Calculated properties

We ran HSE06-D3(BJ)//r²SCAN+rVV10 on the reaction [C4H7O2]* + MoO2Cl2 → Cl* + [C4H7O2]MoO2Cl at a full inhibitor layer of butanoic acid (bound by nPrCOOH + NH2* → C4H7O2* + NH3; 4.3 per nm²) on amorphous Si<sub>3</sub>N<sub>4</sub> with surface densities of 4.3 NH<sub>2</sub> and 4.3 NH per nm² (1.16 nm² cell) (remark: not checked against measurements; its edge-sharing tetrahedra may be unusually reactive; one patch of a glass that a learned potential made; other bonds change too; the slab has a lower form) and found that its ΔE<sub>r</sub> for non-interacting reactants going to non-interacting products is 0.66 eV.

When the reaction Si-N + NH3 → Si-NH2 + H-N of one molecule with one Si-N bond in a-Si<sub>2</sub>N<sub>2</sub>O (at one 1.69 Å bond picked as typical, with the attacked Si bonded to 1 O and 3 N, and the leaving N to 3 Si at angles of 90° and 156° to the bond) is calculated with r²SCAN+rVV10 (remark: this method missed its lab check on reaction energies; a learned potential made the glass; other bonds change too; the attacked bond doesn't fully break), the product-state energy with the free molecule plus empty glass as the zero of energy (negative = more stable) is 1.54 eV.